Calculated properties

crystal & symmetry & system & functional & remark & result \\
\hline
InGaZnO4 & P2/m & Al on Zn's site next to interstitial O, Ga and Zn ordered in rows, charge 0, spin 1/2, about C1 symmetry, nucleus: Al with 5 O at 1.79 to 1.87 Å, part of the defect, 1.79 Å from the atom with the most spin & DFT-HSE06 & this charge is never the stable one & ²⁷Al C_Q 9.79 MHz; η_Q 0.29; N↑ − N↓ in the atom's Voronoi cell -0.009 electrons; s-orbital spin population in the atom's PAW sphere -0.003 electrons; spin-up minus spin-down p occupation in the atom's PAW sphere -0.005 electrons; d-projected spin magnetization within the atom's PAW sphere -0.001 electrons \\
dissociation of gaseous FeF2(CO) into FeF2 and CO & - & - & r2SCAN-D4//ωB97X-D3(BJ) & not checked against measurements & bond dissociation energy at 0 K 0.62 eV \\
CO on clean Ni(111) & - & coverage 1.20 per nm², intact & rev-vdW-DF2 & the same calculation in r2SCAN+rVV10 missed its lab check & E_ads (negative for stable adsorption) -2.01 eV \\
bare Mo(110) & - & surface Mo atom (bonded to 10 Mo, and to 2 C of the adsorbate; 0.1 Å above the adsorbate-free surface's top heavy atom) beside intact adsorbed C2H4, coverage 0.89 per nm² & PBEsol ΔSCF on r2SCAN+rVV10 geometries & at best metastable, as a reacted form is lower & Mo 3d5/2 BE (vs. E_F, one-point calibration to experiment) 227.80 eV; Mo 3d5/2 binding energy shift relative to the substrate peak -0.10 eV \\
α-quartz SiO2 & P3221 & Pt on Si's site, in its lowest form at each charge & DFT-HSE06 & the spin is unsure; the supercell may bias an open shell's anisotropy; not checked against measurements & sensitivity of the defect formation energy to biaxial tensile strain in the (001) plane, charge state +1, electron chemical potential at the VBM 74 meV/%; lowest slope of formation energy vs. tensile strain among defect orientations, uniaxial stress along [100], charge +1, Fermi level at the valence band maximum -8 meV/%; formation energy change per unit tensile strain under [100] uniaxial stress, highest value over orientations, q = +1, E_F at the valence band maximum 59 meV/% \\
amorphous HfO2 with 6.7 OH per nm² & - & reaction Ru(tmm)(CO)3 → Ru(tmm)(CO)2* + CO (Ru(tmm)(CO)3 = tricarbonyl(trimethylenemethane)ruthenium) at a full inhibitor layer of 3-hexyne (bound by hexyne + H* → C6H11*; 2.5 per nm²), less one molecule per cell,, 1.19 nm² cell, gas at 10 Pa & transition-state theory on HSE06-D3(BJ)//r2SCAN+rVV10 & not checked against measurements; one patch of a glass that a learned potential made; with estimated vibrations & log10(r_net / s⁻¹) per site at 150 °C, competing reactions neglected -15.2; log10(r_net / s⁻¹) per site at 250 °C, competing reactions neglected -12.4; log10(r_net / s⁻¹) per site at 350 °C, competing reactions neglected -10.4 \\
Si-terminated tetragonal MoSi2(112) with one Mo atom 3.1 Å below the surface replaced by F & - & F relaxes off the site & BEEF-vdW on rescaled rev-vdW-DF2 geometries & the same calculation in rev-vdW-DF2 missed its lab check on pure metals & incorporation energy of F in place of Mo (F supplied by gaseous HF minus ½ H2, displaced atom going to crystalline Mo) 3.76 eV; energy of segregation from the corresponding site 5.0 Å deep to this site (negative if favorable) -0.80 eV \\
gas-phase dissociative ionization e⁻ + GeCl3(dmp) → GeCl3 + dmp⁺ (rearranged) + 2 e⁻ & - & dmp: 3-dimethylaminopropyl & ωB97M-V//ωB97X-D3(BJ) & not checked against measurements & thermochemical onset at 0 K 8.35 eV \\
alpha-AlF3 & R-3c & Zr on Al's site & DFT-r2SCAN & may be far off, from a poor partition & Bader charge of the Zr atom in charge state +1 2.95 e; Bader charge of the Zr atom in charge state 0 2.37 e; Bader charge of the Zr atom in charge state -1 2.06 e \\
a-Si3N4 surface bearing 4.3 NH2 groups and 4.3 NH groups per nm² & - & methoxo(methyl)bis(methylcyclopentadienyl)hafnium adsorbed on a full inhibitor layer of acetic acid (bound by AcOH + NH2* → C2H3O2* + NH3; 4.3 per nm²), less one molecule per cell,, 1.16 nm² cell & transition-state theory on r2SCAN+rVV10 & not checked against measurements; one patch of a glass that a learned potential made; the slab has a lower form; with estimated vibrations & Arrhenius E_a for molecular desorption at 250 °C 0.96 eV; log10 of the attempt frequency for molecular desorption in s⁻¹ at 250 °C 18.8; common logarithm of k_des in s⁻¹ for the molecularly adsorbed species leaving intact at 150 °C 7.3; common logarithm of k_des in s⁻¹ for the molecularly adsorbed species leaving intact at 250 °C 9.6; common logarithm of k_des in s⁻¹ for the molecularly adsorbed species leaving intact at 350 °C 11.0 \\
bare Ru(0001) & - & reaction Hf(OtBu)4 → C16H35HfO4* + H* (by C-H scission; Hf(OtBu)4 = tetrakis(tert-butoxo)hafnium) at a full inhibitor layer of aniline (bound by aniline → C6H6N* + ½ H2; 1.9 per nm²), 1.57 nm² cell & optB88-vdW//r2SCAN+rVV10 & not checked against measurements & ΔE‡ relative to the separated reactants -0.18 eV; activation barrier from the adsorbed state 1.26 eV; ΔE_TS = E_TS(with inhibitor) − E_TS(without inhibitor), best site on each surface 1.53 eV; reaction energy from the separated reactants to the adsorbed products -0.68 eV \\
zinc-blende Si0.5Ge0.5 & F-43m & silicon-site zinc, an ordered alloy, in its lowest form at each charge & DFT-HSE06 & not checked against measurements & min eig(P_ij), elastic dipole tensor, q = -1, E_F − E_VBM = 0 (positive for expansion) -2.8 eV; intermediate principal value of the force dipole tensor (elastic dipole, positive for dilation of the crystal) in the -1 charge state, E_F at the valence band top 4.4 eV; largest principal value of the elastic dipole tensor in charge state -1 with the Fermi level at the VBM (positive for lattice expansion) 4.4 eV \\
aqueous conversion of [Si(C3H2O4)(OH)4]²⁻ (trigonal bipyramidal, singlet, ligand bound by 1 carboxyl O) to [SiO(C3H2O4)(OH)2]²⁻ (tetrahedral, singlet, ligand bound by 1 carboxyl O) & - & balanced by liquid water; ligand, in any protonation state: malonate & ωB97M-V/SMD//B3LYP-D4 with no outer waters & not checked against measurements & ΔG°(25 °C) 27.2 kJ/mol \\
amorphous In-Ga-Zn oxide (In:Ga:Zn = 2:1:1) & - & Zn atom (neighbours O at 1.90, 1.98 and 1.99 Å; H at 1.80 Å; nearest metal Zn at 2.70 Å; 1.8 Å from the defect) at an O vacancy holding one H (charge 0; as H on metal; the missing O was bonded to 1 In, 1 Ga and 1 Zn; nearest metals Zn at 2.0 Å, Ga at 2.2 Å, In at 2.2 Å, Ga at 3.0 Å and Zn at 3.5 Å) & LAK on r2SCAN geometries & not checked against measurements; a learned potential made the glass; the structure isn't a minimum in HSE06; it may ionize in a larger cell; the isotropic part lacks core polarization; this form is never the stable one in HSE06 & ⁶⁷Zn isotropic hyperfine parameter A_iso 28.4 MHz; smallest-magnitude principal value of the ⁶⁷Zn hyperfine tensor 25.0 MHz; intermediate-magnitude principal value of the ⁶⁷Zn hyperfine tensor 26.1 MHz; principal ⁶⁷Zn HFCC (largest in magnitude) 34.1 MHz \\
clean Cu(111) surface & - & reaction [C6H6N]* + Hf(NO3)4 → NO3* + [C6H6N]Hf(NO3)3 at a full inhibitor layer of aniline (bound by aniline → C6H6N* + ½ H2; 5.4 per nm²), less one molecule per cell,, 1.48 nm² cell, gas at 10 Pa & transition-state theory on optB88-vdW//r2SCAN+rVV10 & not checked against measurements; a higher saddle may lie on the way; a surface atom is drawn up, over an unknown barrier; an unconfirmed saddle; with estimated vibrations & log10(r_net / s⁻¹) per site at 150 °C, competing reactions neglected -22.8; log10(r_net / s⁻¹) per site at 250 °C, competing reactions neglected -18.6; log10(r_net / s⁻¹) per site at 350 °C, competing reactions neglected -15.7 \\
gaseous Li(acac) & - & acac: acetylacetonato & PBE0-D3(BJ) & - & r(Li-O) between the central atom and the ligand 1.772 angstrom; IAO atomic charge at the Li centre 0.88 e; Q_Bader of the central Li 0.91 e \\
polar orthorhombic (Pca21) HfO2 with Ba on 3.12% of the cation sites and compensating vacancies on 1.56% of the O sites & - & clamped to the polar phase's (001) plane at +2% biaxial strain, in its own lowest orientation, one quasi-random Hf31BaO63 cell & DFT-PBEsol & not checked against measurements & shortest edge length of the pseudo-cubic unit cell 4.968 angstrom; intermediate pseudocubic lattice constant 5.121 angstrom; maximum pseudocubic lattice parameter 5.354 angstrom \\
HfZrO4 & Pc & Pt on Hf's site, net spin 1 μB at charge -1 and 0 μB at charge -2, in a metastable form at charge -2 & DFT-r2SCAN & the host also self-traps holes; such barriers missed their lab check, and real ones can be far lower & classical barrier to hole trapping by the defect in charge state -2, from configuration-coordinate curves 0.48 eV; ΔE_b for h⁺ capture (Marcus), initial charge state -2 0.19 eV \\
gas-phase reaction MoEt6 + NH3 → MoEt5(NH2) + C2H6 & - & - & transition-state theory on ωB97M-V//PBE0-D3(BJ) & not checked against measurements; the barrier from the reactants' complex may be much higher & log10(k′/s⁻¹), with k′ the pseudo-first-order rate constant at 100 Pa co-reactant and 200 °C -8.6; log10(k′/s⁻¹), with k′ the pseudo-first-order rate constant at 100 Pa co-reactant and 300 °C -6.6; log10(k′/s⁻¹), with k′ the pseudo-first-order rate constant at 100 Pa co-reactant and 400 °C -5.2 \\
perovskite SrTiO3 with 1 Ti for Sr and 1 Sr vacancy in 8 formula units & - & lowest arrangement found, stress-free, space group P1 & HSE06 on r2SCAN+rVV10 geometries & not checked against measurements; functionals give different space groups & theoretical E_gap 3.5 eV \\
wurtzite AlN alloyed with B and La at 4.17% and 4.17% of the cation sites, respectively & - & stress-free, one quasi-random Al44B2La2N48 cell & DFT-HSE06 & - & longitudinal wave velocity along the c axis at constant electric displacement 10.49 km/s \\
clean W(110) surface & - & reaction SiMe2(C2H4CF3)(NMe2) → SiMe2(C2H4CF3)* + NMe2* (SiMe2(C2H4CF3)(NMe2) = (dimethylamino)dimethyl(3,3,3-trifluoropropyl)silane), 1.13 nm² cell, gas at 10 Pa & transition-state theory on rev-vdW-DF2//r2SCAN+rVV10 & this method missed its lab check on sticking probabilities; a lower path may exist; crowded by its periodic images; the product can fall back, so it assumes a further step that takes 1 s; with estimated vibrations & log10(r_net / s⁻¹) per site at 150 °C, competing reactions neglected 3.0; log10(r_net / s⁻¹) per site at 250 °C, competing reactions neglected 1.6; log10(r_net / s⁻¹) per site at 350 °C, competing reactions neglected 0.3; log10(r_net / s⁻¹) per site at 450 °C, competing reactions neglected -2.0 \\
gaseous CFClI & - & name: chlorofluoroiodomethyl radical & ωB97X-D3(BJ) & - & Hirshfeld ρ_s(Cl) 0.14; Hirshfeld ρ_s(I) 0.14 \\
polar Pca2₁ orthorhombic ZrO2 & - & (111) film at -3% biaxial strain, single domain, axis 1 the long one and 3 along the polarization as counted from fluorite & r2SCAN+rVV10 & not checked against measurements & piezoelectric strain coefficient d33,f of a clamped thin film, normal to the film plane -4.55 pm/V \\